thermal ALD of Mo on Mo(110) from MoCp2Cl2, then O2, then CH3OH, doses: 10 Pa for 2 s then 100 Pa for 10 s then 100 Pa for 10 s, with 5 s purges
functional: a mean-field microkinetic model on rev-vdW-DF2 (worse than guessing on published processes)
remark: this model missed its lab check; the precursor already loosens a ligand as it lands; the model has no sink for the precursor's carbon, so any that stays limits growth; saturation is unsure, as dense layers rebuild the surface; no growth of Mo, with solid MoO2 favoured; that may be false, as this functional puts deposition too far uphill
net Mo growth per cycle (300 °C): 0.00 atoms/nm²
net Mo growth per cycle (400 °C): 0.00 atoms/nm²